Computed values

We ran DFT (r2SCAN) on EuIr2As2 (space group P4/nmm) and found that its net magnetic moment μ is 0.00 μB per atom. We ran DFT (PBEsol) on YCdSn (space group Pnma) and found that its net magnetic moment μ is 0.00 μB per atom. When Re4Al3Si5 (space group Pmm2) is calculated with DFT (r2SCAN), the net magnetic moment μ is 0.00 μB per atom. When Ba4Al5 (space group P-3m1) is calculated with DFT (r2SCAN), the net magnetic moment μ is 0.00 μB per atom.